First-principles data

* the aqueous conversion of [NbO(O2)(OH)(H2O)3] (distorted pentagonal bipyramidal, singlet, ligand bound by 2 O) to [Nb(O2)(OH)3(H2O)2] (pentagonal bipyramidal, singlet, ligand bound by 2 O), balanced by liquid water; ligand, in any protonation state: peroxide: ωB97M-V/SMD//B3LYP-D4 with no outer waters (remark: not checked against measurements) ΔG° at 25 °C -9.9 kJ/mol
* alpha-aluminium oxide (space group R-3c), carbon substitutional on aluminum adjacent to a carbon substitutional on aluminum, charge +2, Ci symmetry, local vibrational mode: the highest of 6, shared by the defect's C and C: r2SCAN meta-GGA proportion of the vibrational mode's kinetic energy carried by the other atom of the defect's C pair 0.36, fraction of the mode's kinetic energy on one of the two C atoms of the defect 0.35, mode kinetic energy fraction on O at 1.27 Å from the defect C atom (higher value of 2 such neighbors) 0.12, fraction of the mode's kinetic energy on an O atom 1.27 Å from the defect's C (smaller fraction of 2 such atoms) 0.11, vibration angle from the c-axis for the other defect C atom 85 deg
* solid Ga2(C11H19N2)(OMe)(Me)4 (C11H19N2 has SMILES CC(C)(C)c1cc(C(C)(C)C)[n-]n1), molecular solid, P21/c, 4 f.u. per primitive cell: rev-vdW-DF2 (remark: this method missed its lab check on differences between like compounds; this functional's sublimation energies depend on the pseudopotentials) ΔE_sub (static, no vibrations) 127.4 kJ/mol, subl. enthalpy (298 K, ΔE_static − 2RT approximation) 122.5 kJ/mol, negative of the intermolecular lattice energy 132.3 kJ/mol, molecular relaxation energy (gas-phase minimum minus isolated molecule at its crystal geometry) -4.9 kJ/mol
* amorphous MoO3 slab with a surface OH density of 4.1 per nm², modeling the native oxide on molybdenum, reaction OH* + BuSH → SBu* + H2O (BuSH = butanethiol), supercell area 1.46 nm², p_gas = 10 Pa: transition-state theory on rev-vdW-DF2//r2SCAN+rVV10 (remark: this method missed its lab check on sticking probabilities; one patch of a glass that a learned potential made; with estimated vibrations) log10 of the net turnover frequency in s⁻¹ at 150 °C, neglecting competing reactions -10.9, log10 of the net turnover frequency in s⁻¹ at 250 °C, neglecting competing reactions -8.3, log10 of the net turnover frequency in s⁻¹ at 350 °C, neglecting competing reactions -6.6, log10 of the net turnover frequency in s⁻¹ at 450 °C, neglecting competing reactions -5.3
* amorphous indium gallium zinc oxide with an atomic ratio of In:Ga:Zn = 2:1:1, O atom (neighbours Ga at 1.86 Å (which has 5 O), Zn at 1.87 Å (4 O), In at 2.05 Å (5 O); 2.51 Å from the defect) at an O vacancy (charge +2; the missing O was bonded to 2 In and 2 Zn; nearest metals Zn at 2.2 Å, Zn at 2.4 Å, In at 2.5 Å, In at 2.7 Å and Ga at 2.9 Å), 1 eV smearing, energy calibration from the experimental ZnO peak position: r2SCAN with half a core hole (remark: such values missed their lab check; a learned potential made the glass; includes a lasting rearrangement of the glass) O K-edge absorption threshold (taken at a cross-section of 0.25 Mb) 531.30 eV, O K-edge XAS centroid (528–548 eV) 539.19 eV, O K-edge NEXAFS peak position (1st of 4) 533.6 eV, O K-edge XAS peak position (peak 2 of 4) 535.7 eV, energy position of peak 3 of 4 in the O K-edge absorption spectrum 541.6 eV, photon energy of the 4th of 4 absorption maxima at the oxygen K edge 546.0 eV
* cubic BAs (space group F-43m), Be on B's site, charge -1, no free-carrier scattering, 1e20 defects/cm³: HSE06 (partly with r2SCAN force constants) + T-matrix and Boltzmann transport (remark: the same calculation in r2SCAN missed its lab check on dopants that give free carriers) phononic thermal conductivity kph at 200 K 413 W/(m·K), phononic thermal conductivity kph at 400 K 266 W/(m·K), phononic thermal conductivity kph at 600 K 204 W/(m·K)
* a-Ta2O5 slab with 4.7 surface OH per nm², reaction O-H* + Hf(MeCp)2Me(OMe) → O-Hf(MeCp)2Me* + MeOH (Hf(MeCp)2Me(OMe) = methoxo(methyl)bis(methylcyclopentadienyl)hafnium), 1.27 nm² surface unit cell: HSE06-D3(BJ)//r2SCAN+rVV10 (remark: not checked against measurements; one patch of a glass that a learned potential made; the slab has a lower form) reaction energy before product desorption, relative to the separated reactants -1.54 eV, reaction energy including product desorption, relative to the separated reactants -1.47 eV, desorption energy of the gaseous by-product 0.07 eV
* W (tungsten) (space group Im-3m), osmium substitutional: PBEsol + defect scattering theory dρ_0/dc (c → 0) 2.80 μΩ cm per at.%
* layer of atomic O on the Ru(0001) surface, 5.2 O/nm²: rev-vdW-DF2 (remark: this method missed its lab check on pure metals) mean adsorption energy per O atom (O taken from gaseous H2O minus H2, negative if exothermic) -0.44 eV
* Ir (iridium) (space group Fm-3m), copper replacing iridium at the pure edge (1/2)⟨110⟩ dislocation, b = 1/2⟨110⟩, line direction ⟨112⟩, slip plane (111), defect spacing of 9.4 Å along the line: r2SCAN on PBEsol geometries (remark: this method missed its lab check in other metals) Eb to the dislocation, positive if attractive 0.61 eV
* gas-phase reaction RuCpI(CO)2 → RuI(CO)2 + Cp: PBE0-D3(BJ) shortest Ru-C separation between the reactant's central atom and its leaving ligand 2.211 Å, largest Ru-C separation between the centre and the leaving ligand in the reactant 2.261 Å, total Wiberg-Mayer bond order to the leaving ligand 1.31, total Bader charge of the departing ligand in the reactant complex -0.09 e, De to unrelaxed fragments 489 kJ/mol
* orthorhombic Hf0.5Zr0.5O2(100)/amorphous SiO2 stack, Zr atom (bonded to 7 O at 2.00 to 2.33 Å; 3.0 Å from the defect's centre; 1.1 Å into the orthorhombic Hf0.5Zr0.5O2 from the interface) at interstitial H (charge +1; 1.4 Å into the amorphous SiO2 from the interface) in a stack: HSE06 ΔSCF (remark: atoms' shifts narrowly missed their lab check; one small model of the interface; the alloy is an ordered stand-in) core-level Zr 3d binding-energy shift (relative to the mean line inside the orthorhombic Hf0.5Zr0.5O2 without the defect) 0.63 eV
* 4H-silicon carbide (space group P6_3mc), nickel substitutional on silicon, 4H polytype, charge 0, spin 1, on the hexagonal site of Si, about Cs symmetry, nucleus: Ni with 4 C at 1.95 to 1.97 Å, part of the defect and with the most spin: r2SCAN on HSE06 geometries (remark: transition-metal guests' couplings missed their lab check; the orbital term is left out, and may be large) ⁶¹Ni anisotropic hyperfine interaction constant b (A∥ = a + 2b) -20.1 MHz
* CH(a) → C(a) + H(a) step on a NbSi2(10-12) slab with Si termination: harmonic transition-state theory on optB88-vdW//rev-vdW-DF2 (remark: the same calculation in rev-vdW-DF2 missed its lab check on barriers) log10 kf(200 °C) in s⁻¹ -2.3, log10 kf(300 °C) in s⁻¹ 0.4, log10 kf(400 °C) in s⁻¹ 2.3, lg(k_rev/s⁻¹) at 300 °C, site-normalised, unit coverages 4.7
* tetragonal (P42/nmc) Hf0.5Zr0.5O2 with Gd on 6.25% of the cation sites and compensating vacancies on 1.56% of the O sites, clamped to the polar phase's (001) plane at +3% biaxial strain, in its own lowest orientation, one quasi-random Hf15Zr15Gd2O63 cell: r2SCAN+rVV10 (remark: the tetragonal cell is distorted, and is tetragonal only on average) effective coordination number (ECN) of Gd 7.2, d_mean(Gd), bond length 2.351 Å, effective coordination number (ECN) of Hf 6.4, d_mean(Hf), bond length 2.138 Å, effective coordination number (ECN) of Zr 6.3, d_mean(Zr), bond length 2.153 Å
* amorphous indium gallium zinc oxide with an atomic ratio of In:Ga:Zn = 2:2:1, O atom (bonded to 3 In and 1 Zn at 2.02 to 2.28 Å), no defects, quench #7: r2SCAN meta-GGA (remark: such values missed their lab check; a learned potential made the glass) oxygen-17 quadrupolar coupling C_Q -2.10 MHz, quadrupolar asymmetry 0.61
* nonpolar layered hexagonal Al0.67Sc0.33N in which the layers are held flat, magnesium substitutes for 12.5% of the cations and 4.17% of the nitrogen sites are left empty to compensate, σ = 0, single SQS configuration, Al26Sc16Mg6N46: DFT-LDA (remark: not checked against measurements) energy relative to the wurtzite phase -17.8 meV per formula unit
* LaMgCu2 intermetallic (space group P6_3/mmc), r2SCAN lattice parameters and atomic positions: r2SCAN + Boltzmann transport with a constant mean free path (remark: not checked against measurements) transverse ordinary magnetoresistance Δρ/ρ0 (three-axis mean, B × mean free path = 100 T·nm) 1.1 %, transverse ordinary magnetoresistance Δρ/ρ0 (three-axis mean, B × mean free path = 1000 T·nm) 30 %, longitudinal orbital magnetoresistance Δρ/ρ at Bℓ = 100 T nm, averaged over three axes 0.47 %, longitudinal orbital magnetoresistance Δρ/ρ at Bℓ = 1000 T nm, averaged over three axes 11 %
* HfO2:Si in the polar orthorhombic phase at 12.5% cation substitution, the dopants filling adjacent (100) cation planes in turn, supercell of Hf28Si4O64, σij = 0 for all components: GGA-PBEsol (remark: not checked against measurements) unit-cell edge length a 5.175 Å, lattice constant b 4.974 Å, c lattice parameter 5.020 Å
* bare Co(0001), ordered monolayer of the sulfonic acid C4H10O3S (R-SO3H → RSO3* + ½ H2, R = butyl), 4.76 molecules per nm², 1 per cell: BEEF-vdW on rev-vdW-DF2 geometries (remark: not checked against measurements) ΔE_rxn per molecule (vs uncoated surface + gas, negative if favourable) -1.11 eV, work function of the unfunctionalized surface 5.14 eV
* cleavage of the Si-O bond in the HSQ model cluster SiH2(OSiH3)-OSiH3 by aqueous F⁻, 3 additional explicit H₂O, etchant at 1 mol L⁻¹, associative reaction path: ωB97M-V/SMD//B3LYP-D4 (remark: this method missed its lab check; the change with temperature is unreliable; rough, as its top isn't a saddle) Gibbs free energy barrier at 80 °C (largest rise from the reactants or any preceding minimum) 127.6 kJ/mol, log₁₀(k_TST/s⁻¹) per bond (80 °C, [etchant] = 1 M) -6.0
* a-HfO2 slab with 6.7 surface OH per nm², inhibitor layer of acetic acid (bound by AcOH + OH* → C2H3O2* + H2O), 1.19 nm² surface unit cell: HSE06-D3(BJ)//r2SCAN+rVV10 (remark: r2SCAN+rVV10 missed its lab check on layers' densities and losses; one patch of a glass that a learned potential made) full-layer coverage, until sites run out or further molecules gain over 1.0 eV less than the first 6.7 molecules per nm²
* AlN (aluminum nitride), aluminum vacancy defect, spin magnetic moments of 3 and 2 μB in charge states 0 and -1, respectively: r2SCAN meta-GGA (remark: such barriers missed their lab check, and real ones can be far lower) ΔEb for h⁺ capture (Marcus), initial charge state -1 0.53 eV
* amorphous Ga2O3, O atom (neighbours Ga at 1.84 Å (which has 4 O), Ga at 1.91 Å (3 O), Ga at 1.91 Å (5 O); 2.94 Å from the defect) at an O vacancy (charge +1; the missing O was bonded to 3 Ga; nearest metals Ga at 1.7 Å, Ga at 2.3 Å, Ga at 3.1 Å, Ga at 3.3 Å and Ga at 3.6 Å): HSE06 on r2SCAN geometries (remark: not checked against measurements; a learned potential made the glass; this form is never the stable one in HSE06) Fermi contact coupling A_iso of ¹⁷O -60.6 MHz, principal value of A(¹⁷O) with the smallest magnitude -50.4 MHz, principal value of A(¹⁷O) with the second-largest magnitude -51.1 MHz, principal ¹⁷O HFCC (largest in magnitude) -80.2 MHz